{"compound": "1T-VSe2", "space_group": "P-3m1, no. 164", "method": "r2SCAN+D4", "interlayer sliding barrier [meV Å⁻²]": 2.12, "sliding barrier ΔE_slide (larger value if there are two inequivalent gaps) [meV Å⁻²]": 2.12}